| formula | system | theory | remark | result |
|---|---|---|---|---|
| an O vacancy near the interface of SiO2 on the polar faces of 4H-SiC | 0.9 Å into the amorphous SiO2 from interface 1, the Si face, (0001), of 4H-SiC against SiO2 | HISS | one site in one model; a metastable level in HSE06; the same calculation in HSE06 missed its lab check | +2/+1 trap level above the valence band edge of 4H-SiC 1.29 eV; +1/0 trap level above the valence band edge of 4H-SiC 0.06 eV |
| O vacancy near the Al2O3/4H-SiC(0001) interface | depth 5.4 Å in a-Al2O3 from interface 1 with the Si face (0001) of 4H-SiC, site with 3 Al neighbours | TASK | one site in one model; one charge is only metastable; includes a wider rearrangement of the stack; a lower structure may be missing; the same calculation in HSE06 missed its lab check | +2/0 trap level above the valence band edge of 4H-SiC -0.05 eV |